DFT results

1. monoclinic Bi₃TeSe₃ [P2₁/m, #11], (010) surface, 10.1 Å film: DFT-r2SCAN density of states within about 0.2 eV of the Fermi level 0.278 states/eV per atom
2. tetragonal SrMg₂Sn₂ [P4/nmm, #129], (100) surface, 4.7 Å film: DFT-PBEsol (remark: doubtful) density of states within about 0.2 eV of the Fermi level 0.368 states/eV per atom
3. tetragonal Fe₇Ir [I4/mmm, #139]: DFT-r2SCAN density of states within about 0.2 eV of the Fermi level 0.582 states/eV per atom, spin polarisation near the Fermi level -58.82 %, largest spin moment on one atom 2.941 μB
4. HfZrVS6 [R3]: rMS-RPBEl (remark: doubtful: the cells may be in different spin or electronic states, so their differences needn't come from the stated change) density of states within about 0.2 eV of the Fermi level 0.524 states/eV per atom, spin polarisation near the Fermi level 97.52 %, largest spin moment on one atom 1.208 μB
5. tetragonal Ag₃Cu₇ [P4mm, #99]: DFT-r2SCAN density of states within about 0.2 eV of the Fermi level 0.290 states/eV per atom
6. Ni₂CuSb, (110) film, about 10 Å thick, with Au for the outermost Cu: DFT-PBEsol density of states within about 0.2 eV of the Fermi level 0.610 states/eV per atom
7. Mg3YSc3, (0001) film, about 13 Å thick (on the ordered crystal's own axes): DFT-PBEsol density of states within about 0.2 eV of the Fermi level 1.718 states/eV per atom
8. orthorhombic Ti₃Se [Cmcm, #63], (010) surface, 9.4 Å film: DFT (LDA) density of states within about 0.2 eV of the Fermi level 1.246 states/eV per atom
9. MnCo2Al, (110) film, about 10 Å thick, with Sn for the outermost Al: DFT-r2SCAN density of states within about 0.2 eV of the Fermi level 0.519 states/eV per atom, spin polarisation near the Fermi level 8.74 %, largest spin moment on one atom 3.255 μB
10. tetragonal Hf₂RuGe₂ [P4/mbm, #127]: DFT-HSE06 density of states within about 0.2 eV of the Fermi level 0.233 states/eV per atom
11. orthorhombic NiSe₂: DFT-HSE06 density of states within about 0.2 eV of the Fermi level 0.393 states/eV per atom
12. hexagonal Hf₆PtP₂ [P6̄2m, #189]: DFT-HSE06 density of states within about 0.2 eV of the Fermi level 0.410 states/eV per atom
13. Ti3GaC [P4/mbm], (100) surface, 11.6 Å film: HISS density of states within about 0.2 eV of the Fermi level 0.401 states/eV per atom
14. CsCl-type ScZn, (110) surface, 11.7 Å film: DFT (LDA) density of states within about 0.2 eV of the Fermi level 1.089 states/eV per atom
15. NbIr4Al5 [P4/mmm]: DFT-PBEsol density of states within about 0.2 eV of the Fermi level 0.257 states/eV per atom, shear modulus (Hill average) 117.5 GPa, Young's modulus (Hill average) 298.9 GPa, elastic constant C11 383.9 GPa, elastic constant C12 135.8 GPa, elastic constant C13 156.9 GPa
16. trigonal RuCo₂Ag [P3m1, #156], (112̄0) surface, 7.9 Å film: DFT-HSE06 density of states within about 0.2 eV of the Fermi level 0.382 states/eV per atom, spin polarisation near the Fermi level -7.63 %, largest spin moment on one atom 2.205 μB
17. Ca3Pd2Ga3Ge [P-62m], (10-10) surface, 18.8 Å film: DFT-r2SCAN density of states within about 0.2 eV of the Fermi level 0.338 states/eV per atom
18. Pd₂Al, (001) film, about 15 Å thick, with Ag for the outermost Pd: DFT-HSE06 (remark: doubtful) density of states within about 0.2 eV of the Fermi level 0.270 states/eV per atom
19. tetragonal Zr₄Ag [I4/m, #87], (110) surface, 5.0 Å film: TM density of states within about 0.2 eV of the Fermi level 1.627 states/eV per atom
20. tetragonal HfIn₂ [I4₁/amd, #141], (001) surface, 20.1 Å film: r2SCAN+SOC density of states within about 0.2 eV of the Fermi level 0.344 states/eV per atom
21. V7Ru [I4/mmm]: r2SCAN+SOC density of states within about 0.2 eV of the Fermi level 1.094 states/eV per atom
22. orthorhombic Ca₃Ir₂Zn₃ [Cmcm, #63], (001) surface, 14.8 Å film: DFT-PBEsol density of states within about 0.2 eV of the Fermi level 0.259 states/eV per atom
23. MgY2 [P4/mmm], (110) surface, 10.3 Å film: DFT-r2SCAN density of states within about 0.2 eV of the Fermi level 1.333 states/eV per atom
24. tetragonal TiNbSe [P4/nmm, #129], sheet, 2 layers: DFT (LDA) density of states within about 0.2 eV of the Fermi level 0.604 states/eV per atom
25. hexagonal ZrCu₃ [P6₃/mmc, #194], (0001) surface, 8.4 Å film: r2SCAN+SOC density of states within about 0.2 eV of the Fermi level 0.751 states/eV per atom
26. tetragonal HfNb₂Si₂ [P4/mbm, #127]: DFT-PBEsol density of states within about 0.2 eV of the Fermi level 0.222 states/eV per atom, shear modulus (Hill average) 127.7 GPa, Young's modulus (Hill average) 313.0 GPa, elastic constant C11 379.1 GPa, elastic constant C12 94.68 GPa, elastic constant C13 111.3 GPa
27. VMoN2 [P-6m2], (11-20) surface, 8.4 Å film: DFT-HSE06 density of states within about 0.2 eV of the Fermi level 0.227 states/eV per atom
28. Pd5Au [C2/m], (010) surface, 12.4 Å film: HSE12s (remark: doubtful) density of states within about 0.2 eV of the Fermi level 1.217 states/eV per atom
29. tetragonal Rh₃PtAl₄ [P4/mmm, #123], (110) surface, 10.4 Å film: optB88-vdW density of states within about 0.2 eV of the Fermi level 0.393 states/eV per atom
30. tetragonal MnCo₂Ga₃ [P4/mmm, #123]: DFT (LDA) density of states within about 0.2 eV of the Fermi level 0.443 states/eV per atom, spin polarisation near the Fermi level -8.46 %, largest spin moment on one atom 2.586 μB
31. trigonal FeCo₄Ni [P3m1, #156], (112̄0) surface, 6.1 Å film: DFT-HSE06 (remark: doubtful: the cells may differ in a second way, such as a distortion that only some of them made, so their differences needn't come from the stated change) density of states within about 0.2 eV of the Fermi level 0.225 states/eV per atom, spin polarisation near the Fermi level -9.92 %
32. tetragonal YCoSi [P4/nmm, #129]: DFT-r2SCAN density of states within about 0.2 eV of the Fermi level 0.544 states/eV per atom